- clean amorphous InGaZnO4, surface Zn atom (bonded to 3 O, and to O of the adsorbate; 1.3 Å below the adsorbate-free surface's top heavy atom) beside reacted H2O2 (split into HO2 (on Zn) and H (on O)), coverage 0.86 × 10¹⁴ cm⁻²: HSE06 ΔSCF on r²SCAN+rVV10 geometries (remark: its lab check passed, but had no case like this; one small patch, and a learned potential made the glass; other products may be lower) core-level Zn 2p3/2 binding-energy shift (relative to the substrate's own line) 0.59 eV